First-principles data

Task: estimate the r2SCAN result for Zr2HfMg2 in I4/mmm.
Answer: shear elastic modulus 41 GPa and Young modulus 102 GPa

Q: What does HSE06 with spin-orbit coupling give for BaSi7P10 in P1?
A: The n-region electron density-of-states mass mde is 0.59 m_e and the calculated minimum direct gap minus fundamental gap is 0.11 eV.

Q: What does r²SCAN+rVV10 give for NbPd2Te3 in P21/m?
A: The mean atomic volume is 24.7 A^3/atom.

Task: estimate the r2SCAN result for OsCo in Pmma.
Answer: magnetization M 0.00 Bohr magnetons per atom

Task: estimate the r²SCANh result for ScAgSe2 in P3m1.
Answer: magnetization M 0.00 Bohr magnetons per atom

Q: What does rev-vdW-DF2 give for Pb4Sb3 in R-3m?
A: The mean atomic volume is 33.0 A^3/atom.

Q: What does Boltzmann equation in r²SCAN, with In's mass set to 200 give for InZnAsSe in Pmn21 (temperature: 300, mass of: In, mass: 200.0)?
A: The wave-like tunneling fraction of the lattice thermal conductivity at room temperature from the Boltzmann transport equation in r2SCAN with the mass of one element altered is 0.73 %, the four-phonon contribution to the total scattering rate of heat-carrying phonons at room temperature with one element's mass modified (BTE, r2SCAN) is 11.9 %, the κ-weighted median phonon MFP at room temperature with mass substitution on one element (Boltzmann transport, r2SCAN meta-GGA) is 188.4 nm, the lattice thermal conductivity along the a axis at room temperature from the Boltzmann transport equation in r2SCAN with the atomic mass of one element changed is 8.64 W/(m·K), the κL along b at room temperature (r2SCAN, phonon BTE, modified mass for one element) is 7.13 W/(m·K) and the c-axis lattice thermal conductivity at room temperature from the Boltzmann transport equation in r2SCAN with the atomic mass of one element altered is 7.19 W/(m·K).

Q: What does r2SCAN give for SnCdAg2SeS3 in Cm?
A: The density is 5.09 g/cm3, the energy above the lowest-energy combination of other phases is 7 meV atom⁻¹ and the E_coh per atom is 3.11 eV/atom.

Task: estimate the HSE06 result for SrCa2P2O8 in R-3m (remark: without LO-TO splitting).
Answer: highest-frequency Γ mode without LO–TO splitting 1080 cm⁻¹

Q: What does DD-RSH-CAM with spin-orbit coupling give for ZnBiBaF7 in P21/c?
A: The calculated excess of the smallest direct bandgap over the fundamental bandgap at the DD-RSH-CAM level is 0.00 eV.

Task: estimate the r2SCAN result for the (110) surface of orthorhombic Fe3B in Pnma.
Answer: surface energy σ 2.65 J/m²

Q: What does HSE06+D3 give for bromine trifluoride in Cmc21?
A: The heat of formation is -0.86 eV/atom.

Task: estimate the HSE06 with spin-orbit coupling result for NiAs-type TiSb in P63/mmc.
Answer: Eg (HSE06+SOC) 0.00 eV

Q: What does r2SCAN give for Ruddlesden–Popper Sn2Ba3O7?
A: The density is 6.81 g/cm3, the energy above the lowest-energy combination of other phases is -1 meV atom⁻¹ and the E_coh per atom is 5.23 eV/atom.

Q: What does Boltzmann equation in r²SCAN, with In's mass set to 45 give for Sc2InO in P63/mmc (temperature: 300, mass of: In, mass: 45.0) (remark: without scattering by electrons; metallic, and in good metals electrons carry most of the heat; the lattice part leaves out scattering by electrons, so may be too high)?
A: The directionally averaged κL at room temperature from the r2SCAN phonon BTE with one element's mass altered is 14.01 W/(m·K), the lattice thermal conductivity along the most conductive direction at room temperature (BTE, r2SCAN, atomic mass of one element changed) is 15.81 W/(m·K), the minimum over directions of the lattice thermal conductivity κl at room temperature from r2SCAN Boltzmann transport with mass substitution on one element is 10.43 W/(m·K), the κL,max/κL,min at room temperature (r²SCAN, BTE, mass of one element modified) is 1.52, the r2SCAN BTE isotope-pure κph at room temperature, averaged over directions, with one element assigned a different mass is 14.04 W/(m·K) and the lattice thermal conductivity along the a axis at room temperature from the Boltzmann transport equation in r2SCAN with the atomic mass of one element changed is 15.81 W/(m·K).

Task: estimate the a photodiode's simulation (drift-diffusion, with HSE06's gap and carriers and r²SCAN's spectrum) result for stannite CuZn2GaSe4 in I-42m.
Answer: bandwidth-efficiency product (BEP) 0.00 GHz and photodiode quantum efficiency (QE) at 980 nm 0.00 %